Formula	Symmetry	Case	Functional	Remark	Result
MgSeO3	No. 62	(100) surface, 5.9 Å thick layer	DFT (r2SCAN)	-	mean distance to the nearest neighbour 1.785 Å; distance between the film's outermost nuclei 4.889 Å; shortest distance between two atoms 1.710 Å
MgCuP	No. 186	-	r2SCAN+rVV10	-	formation energy -0.5 eV/atom
Fe3Co2Ga	C2/m	-	AM05	-	net magnetic moment 1.8 μB/atom
CoCu4Al2	No. 107	-	DFT (r2SCAN)	-	lattice constant a 2.655 Å; lattice constant c 24.84 Å
ZrAuGa	No. 216	(110) surface, 4.4 Å thick layer	HISS+SOC	-	calculated band gap 0.3 eV
HfZr2TiS8	Pm	sheet, 1 layer	DFT-LDA	-	electron affinity 5.8 eV
SrPd4Si	No. 51	Sr(i)^{0}, 24-atom cell, chemical potentials of the pure elements	hybrid DFT (HSE06)	doubtful: it includes the strain energy of another functional's geometry	formation energy 1.7 eV
Zr3C2	No. 166	-	DFT (PBEsol)	-	density of states within about 0.2 eV of the Fermi level 0.402 states/eV per atom
La2Zn2In3	P21/m	Al substituting for Zn, 1 in 8	DFT (r2SCAN)	doubtful: the average over energy may be far from the value at the Fermi level itself, and can even change the other way	density of states within about 0.4 eV of the Fermi level 0.379 states/eV per atom
Na2CdSiSe4	I-42m	-	r2SCAN+rVV10	-	calculated band gap 2.4 eV
In7GaSe4S4	No. 1	Vac(In)^{0} (site 3 of 7), 32-atom cell, chemical potentials of the pure elements	r2SCAN+D3(BJ)	doubtful: it includes the strain energy of another functional's geometry	formation energy 2.9 eV
Fe3ZnAl4	No. 123	C(i)^{0}, 32-atom cell, chemical potentials of the pure elements	DFT (PBEsol)	-	formation energy 1.2 eV
MnS2	-	Vac(S)^{0} in a sheet, 36 atoms per supercell	DFT (r2SCAN)	-	calculated widest gap near the Fermi level 0.385 eV; calculated gap between filled and empty levels 0.000 eV
TiSiO4	P-421m	(001) surface, 11.4 Å film	TASK	-	calculated smallest direct gap 2.608 eV
SiBiTe3	-	sheet	LAK	-	ionization energy 5.5 eV
MnFe2F8	No. 121	-	HISS	not the ground state	net magnetic moment 1.4 μB/atom
AgCu4AuSn2	No. 38	Zn(Ag), 1/4 substitution	DFT (PBEsol)	-	density of states within about 0.4 eV of the Fermi level 0.262 states/eV per atom
SrNiCuGa	No. 160	-	r2SCAN+SOC	-	density of states within about 0.4 eV of the Fermi level 0.530 states/eV per atom
MgAg3In3	R-3	-	hybrid DFT (HSE06)	doubtful: it includes the strain energy of another functional's geometry	formation energy -0.1 eV/atom
MgSc2N	No. 194	(11-20) surface, 4.8 Å thick layer	DFT (PBEsol)	-	density of states within about 0.2 eV of the Fermi level 1.243 states/eV per atom
NiTa2S6	No. 12	sheet, 2L	rVV10	-	cleavage energy 0.4 J/m2
Ni3MoAl2B4	No. 8	-	DFT (PBEsol)	-	density of states within about 0.4 eV of the Fermi level 0.324 states/eV per atom; energy of mixing from Ni2AlB2 and Mo2AlB2 in the Cmmm structure 61.86 meV/atom
BaSbAs2	No. 12	H(i)^{0}, 32-atom cell, chemical potentials of the pure elements	r2SCAN+SOC	doubtful: it includes the strain energy of another functional's geometry	formation energy 1.0 eV
Au2GeSb	No. 166	(11-20) surface, 7.9 Å thick layer	DFT (PBEsol)	-	work function 4.7 eV